Calculated properties

O-covered Mo(110) (0.50 ML, threefold sites, 2×1), C atom (bonded to 3 H and C; one of 4 alike) of intact adsorbed SiH3(NiPr2), adsorption density 0.89 nm⁻²; RPBE ΔSCF on r²SCAN+rVV10 geometries (remark: not checked against measurements; at best metastable, as a reacted form is lower; the hole is probably overscreened in this small cell); C 1s core-level shift relative to C bonded to 3 H and one C in gas-phase SiH3(NiPr2) after adding the work function of the adsorbate-free surface -0.76 eV
the gas-phase dissociative ionization e⁻ + TiCl4(PMe3) → TiCl4⁺ + PMe3 + 2 e⁻; r²SCAN-D4//ωB97X-D3(BJ) (remark: not checked against measurements); thermodynamic threshold energy at 0 K 11.94 eV
wurtzite AlN in P63mc, interstitial Si, charge +4, no free-carrier scattering, 1e20 defects/cm³; r²SCAN + T-matrix and Boltzmann transport (remark: this method missed its lab check on dopants that give free carriers; the defect's scattering is probably a little low; rough, as an atom is too loosely held to be harmonic); 300 K lattice thermal conductivity k⊥c 111 W m-1 K-1; phonon thermal conductivity parallel to the c-axis at room temperature 99.8 W m-1 K-1
the aqueous oxidation of the Si-Si bond of Si(SiH3)2(OH)-SiH3 (a cluster model of silicon) by HO2⁻, 4 further explicit waters, etchant at 1 mol/L, multistep oxidation; LC-ωPBE-D3(BJ)/SMD//B3LYP-D4 (remark: this method missed its lab check); free energy of activation ΔG_act (25 °C, max. rise from reactants or any prior minimum) 60.4 kJ mol⁻¹; log10(k_Eyring/s⁻¹) per bond at 25 °C with 1 mol/L etchant 2.2
TiN; DFT-PBEsol (remark: not checked against measurements); squared intraband plasma frequency in energy units, ħ²ω_p² 62.8 eV²
pair of neutral Zr and Nb atoms in vacuum, lowest state found, referenced to the free atoms; scalar-relativistic r²SCAN (remark: not checked against measurements); two-body interaction energy at 0.3 Å separation 9995.0 eV; two-body interaction energy at 0.35 Å separation 6728.0 eV; two-body interaction energy at 0.4 Å separation 4781.9 eV; two-body interaction energy at 0.45 Å separation 3394.5 eV; two-body interaction energy at 0.5 Å separation 2424.8 eV; two-body interaction energy at 0.6 Å separation 1341.7 eV
beta-Si3N4 in P63/m, vacancy of N next to interstitial H, charge -3, spin 1/2, on the N site with 3 Si at a mean 1.74 Å, about Cs symmetry, nucleus: N with 3 Si at 1.68 to 1.96 Å, 1.96 Å from the atom with the most spin, mean of 2 alike; DFT-HSE06; isotropic ¹⁴N hfcc 11.0 MHz; axial part b of the ¹⁴N hyperfine interaction (A∥ = a_iso + 2b) 0.97 MHz; ¹⁴N NQCC -2.00 MHz; η 0.09; atomic spin population (Voronoi partitioning) 0.023 electrons; integrated s spin density inside the atomic PAW sphere 0.004 electrons
Si(100)-(2×1):H with one H on each dimer atom, etch step (*Si)2(*SiH)SiCl + HCl(g) → (*Si)(*SiH)SiCl2 + *SiH (HCl breaking the Si-Si back bond), 1.18 nm² surface cell; rev-vdW-DF2//r²SCAN+rVV10 (remark: r2SCAN+rVV10 missed its lab check on barriers; other bonds change too); activation energy from the adsorbed state 1.41 eV; TS energy relative to separated reactants 1.22 eV; energy barrier for the back reaction 1.33 eV; overall energy barrier (largest energy rise from any state to any later state) 1.41 eV
undercoordinated Si atom with a dangling bond and bonds to one Ge and two Si near the interface of nitrogen-incorporated SiO2 on Si0.75Ge0.25(110) constrained in plane to the Si lattice, 0.6 Å into the Si0.75Ge0.25 from interface 1, total charge 0, reaction: Si• + H2 → Si-H + H; LC-ωPBE + transition-state theory with a kT/h prefactor (remark: one path at one site in one model; the released atom ends up bonded, not free; an end point may not be fully relaxed; more than one step, with one saddle converged; the same calculation in HSE06 missed its lab check); common logarithm of the forward rate coefficient in s⁻¹, with zero-point correction, at 125 °C 2.4; common logarithm of the forward rate coefficient in s⁻¹, with zero-point correction, at 400 °C 6.9
AlMe3 adsorbed on Cu(100), with half a layer of Cl in fourfold hollows (c(2×2)), adsorbed as the whole molecule, 0.99 per square nanometre; r²SCAN+rVV10 (remark: not checked against measurements; counts from the monomer, though the vapour can be largely dimers); ΔE_ads (negative means binding) -0.51 eV
Ga replacing Al at the 180° (10-10) DW in wurtzite-phase AlN, inversion boundary IDB* with zigzag structure, defect with q = 0, periodic wall area 93 Å² per defect, wall moved without bending; r²SCAN on r²SCAN+rVV10 geometries (remark: not checked against measurements); easier-direction activation barrier for a domain-wall step across the defect 3.175 eV; domain-wall step barrier through the defect, harder direction 3.195 eV; ΔE_barrier for the DW to pass the defect, overall, easier direction 3.243 eV; overall DW propagation barrier across the defect site (harder direction) 3.244 eV; barrier to domain-wall motion in the defect-free reference, same wall area 3.110 eV
clean W(110) surface, reaction [C4H9O3P]H* + HfCp2Me2 → [C4H9O3P]Hf(C5H5)2Me* + CH4 (HfCp2Me2 = bis(cyclopentadienyl)dimethylhafnium) at a full inhibitor layer of butylphosphonic acid (bound by BuPO3H2 → PC4H10O3* + ½ H2; 5.4 per nm²), less one molecule per cell,, 1.48 nm² supercell; r²SCAN+rVV10 (remark: the reference layer relaxed to a lower form); atoms-in-molecules (AIM) charge of the reacting O atom at the transition state -1.55 e; atoms-in-molecules (AIM) charge of the reacting H atom at the transition state -0.04 e; atoms-in-molecules (AIM) charge of the reacting Hf atom at the transition state 2.03 e; atoms-in-molecules (AIM) charge of the reacting C atom at the transition state 0.00 e
Mo(110)/a-Al2O3/Mo(110) stack with 6.2 extra O atoms per nm², Al atom (bonded to 6 O at 1.87 to 2.09 Å; bonded to the added O; 3.3 Å into the amorphous Al2O3 from the electrode's outer plane) at interstitial O (3.5 Å into the amorphous Al2O3 from the electrode's outer plane) in a stack; LAK ΔSCF on r²SCAN geometries (remark: atoms' shifts narrowly missed their lab check; one small model of the interface; the stack has a lower, rebuilt form; includes a wider rearrangement of the stack; the shift's zero is unsure by a few tenths of an eV; the frozen core made Al's shifts 12% off in test molecules); Al 2p binding energy shift with respect to the average in defect-free amorphous Al2O3 at 3–5.5 Å from the metal -0.20 eV
amorphous In-Ga-Zn oxide (In:Ga:Zn = 3:1:2), Zn atom (bonded to 5 O at 1.90 to 2.43 Å), defect-free, quenched sample 3; LAK on r²SCAN geometries (remark: such values missed their lab check; a learned potential made the glass); nuclear quadrupole coupling constant C_Q of ⁶⁷Zn -18.0 MHz
α-cristobalite SiO2(101) with 4.9 single silanols per nm², Cl atom (in Cl3Si; bonded to Si; one of 3 alike) of the adsorbed product of the step O-SiMe3* + SiCl4 → O-SiCl3* + SiMe3Cl (earlier: SiMe3(NMe2) binds at O-H and loses NMe2 as HNMe2), coverage 0.61 per nm²; r²SCAN ΔSCF on r²SCAN+rVV10 geometries (remark: not checked against measurements; the product may have lower forms); chemical shift ΔEb of the chlorine 2p3/2 binding energy relative to chlorine bonded to silicon in SiCl4 vapour -0.48 eV; Cl 2p3/2 XPS shift due to initial-state effects, relative to Si-bound Cl in SiCl4 vapor 0.12 eV; final-state effect on the Cl 2p3/2 core-electron binding energy shift from Cl bonded to Si in gaseous SiCl4 -0.60 eV
NbSi2 in P6422, (10-12) surface, outer planes as cut: Si/Si2/Si/NbSi at depths of 0.0/0.5/0.9/1.3 Å; r²SCAN+rVV10//rev-vdW-DF2 (remark: not checked against measurements); E_surf (at mid-range chemical potentials) 2.4 J/m^2